Computed values

We ran ωB97M-V/C-PCM//B3LYP-D4 on HF-assisted B–F bond hydrolysis in aqueous [BF3-F]⁻ (3 extra explicit H2O, [etchant] = 1 M, direct route, no adduct) (remark: this method missed its lab check; the change with temperature is unreliable) and found that its log10 of the Eyring rate per bond in s⁻¹ (80 °C, 1 mol/L of etchant) is -9.0.

When a Si dangling bond (backed by three O) near the interface of nitrided SiO2 on Si0.75Ge0.25(110) strained to Si (6.1 Å into the amorphous SiO2 from interface 1, total charge 0, reaction: Si• + H2O → Si-OH + H) is calculated with r2SCAN+rVV10 (remark: one path at one site in one model; the bonds that change differ from those named; only one step of a longer route, starting from an intermediate; the products have a lower arrangement; not checked against measurements), the energy of the final state relative to the neutral dangling bond alone and H2O in the gas is -0.86 eV.

When an In atom (bonded to 5 O; to 4 O without the defect; 3.96 Å from the defect) at interstitial H (charge -1; as H on metal; nearest metals In at 1.8 Å, In at 2.0 Å, Zn at 2.4 Å, Zn at 2.7 Å and In at 3.2 Å) in a-InGaZnO (In:Ga:Zn = 2:1:2) is calculated with DFT (r2SCAN) (remark: such values missed their lab check, which had only other elements; a learned potential made the glass; usually not the lowest form at this charge), the quadrupole coupling C_Q of ¹¹⁵In is -184 MHz and the field-gradient asymmetry η is 0.88.

When Ge diffusing by the vacancy mechanism in IrO2 (space group P4_2/mnm) (substitutional on the Ir site, paired with V_Ir) is calculated with PBEsol on r2SCAN geometries (remark: not checked against measurements), the solute-vacancy binding energy (positive if they attract) is 0.00 eV.

We ran r2SCAN ΔSCF on a defect pair of a P-on-Te substitution and a Te vacancy in zinc-blende CdTe (space group F-43m) (charge +1, atom: Te with 4 Cd at 2.76 to 2.88 Å, 4.7 Å from the defect) (remark: such values missed their lab check, which had only other elements) and found that its core-level Te 3d binding-energy shift (relative to the perfect crystal) is 0.42 eV, its initial-state part of the Te 3d shift (relative to the perfect crystal) is 0.41 eV and its final-state (screening) part of the Te 3d shift (relative to the perfect crystal) is 0.01 eV.

We ran rev-vdW-DF2 on the CHCHCHCHCHCH* + O* → CHCHCHCHCCH* + OH* step on the (110) surface of W (remark: not checked against measurements) and found that its reaction energy (each species adsorbed separately) is 0.34 eV.

We ran r2SCAN+rVV10 on an O atom (bonded to H and C, and to In of the surface) of intact adsorbed iPrOH on bare InP(110) surface (areal coverage of 0.68 per square nanometer) and found that its bond length O-H is 0.98 Å, its bond length O-C is 1.46 Å, its bond length O-In (to the surface) is 2.31 Å and its height above the adsorbate-free surface's top heavy atom is 1.0 Å.

When the reaction Si-H* + Sb(NMe2)3 → Si-Sb(NMe2)2* + HNMe2 (ligand exchange on a hydrogen-ended surface) on Si(100)-(2×1), with one H on each dimer atom (1.18 nm² cell) is calculated with ωB97M-V//r2SCAN+rVV10 (remark: not checked against measurements; includes a rearrangement after desorption), the overall barrier (largest rise from any state to a later one, desorption included) is 0.77 eV.